First-principles data

Calculations on TiHfCN in R3m with DFT-PBE yield a near-Fermi-level density of states (DOS, window half-width ≈ 0.2 eV) of 0.311 states/eV per atom and a mean Fermi velocity ⟨v_F⟩ of 6.438 10⁵ m/s.
Calculations on MoGeSi in Cmcm (biaxially strained by -2% in the (010) plane) with DFT (LDA) yield a near-Fermi-level density of states (DOS, window half-width ≈ 0.2 eV) of 0.171 states/eV per atom.
Calculations on Li4Mg in C2/m (-1.5% biaxial strain in the (001) plane) with LDA (VWN) yield a near-Fermi-level density of states (DOS, window half-width ≈ 0.2 eV) of 0.503 states/eV per atom.
With PBE+D3(BJ), we obtain for TiSnSe4 in P3m1 (in the unit cell of TiSnS4) a near-Fermi-level density of states (DOS, window half-width ≈ 0.2 eV) of 0.257 states/eV per atom.
Calculations on hexagonal diplatinum silicide with DFT-PBEsol yield a near-Fermi-level density of states (DOS, window half-width ≈ 0.2 eV) of 0.203 states/eV per atom.
With DFT-PBE, we obtain for L10 TiRh (biaxially strained by +2.4% in the (001) plane) a near-Fermi-level density of states (DOS, window half-width ≈ 0.2 eV) of 1.308 states/eV per atom, a mean Fermi velocity ⟨v_F⟩ of 3.429 10⁵ m/s and a ⟨σ_∥⟩ (tension positive) of 1.977 GPa.
With DFT-PBE, we obtain for In3Ge2 in C2/m (on the lattice of In3Sn2) a near-Fermi-level density of states (DOS, window half-width ≈ 0.2 eV) of 0.489 states/eV per atom.
Calculations on PdPtGeSi in Pm (biaxially strained by +0.5% in the (001) plane) with DFT-PBEsol yield a near-Fermi-level density of states (DOS, window half-width ≈ 0.2 eV) of 0.249 states/eV per atom, a strain energy of 0.422 meV per atom and a ⟨σ_∥⟩ (tension positive) of 1.088 GPa.
Calculations on HfVCN in R3m with DFT-r2SCAN yield a near-Fermi-level density of states (DOS, window half-width ≈ 0.2 eV) of 0.442 states/eV per atom and a mean Fermi velocity ⟨v_F⟩ of 4.067 10⁵ m/s.
Calculations on SnNbH4 in R-3m with DFT-PBEsol yield a near-Fermi-level density of states (DOS, window half-width ≈ 0.2 eV) of 0.405 states/eV per atom.
Calculations on ordered Cd0.5Zn0.5O in P-6m2 with DFT-PBEsol (remark: doubtful) yield a near-Fermi-level density of states (DOS, window half-width ≈ 0.2 eV) of 0.025 states/eV per atom.
Calculations on ScTiBiAlO6 in R3 (biaxially strained by +1.6% in the (0001) plane, cell otherwise fixed) with DFT-PBEsol yield a near-Fermi-level density of states (DOS, window half-width ≈ 0.2 eV) of 0.272 states/eV per atom, a near-E_F spin polarization of 12.99 %, a largest single-site spin moment (m_max) of 0.186 Bohr magnetons, a strain energy of 6.948 meV per atom and a ⟨σ_∥⟩ (tension positive) of 6.383 GPa.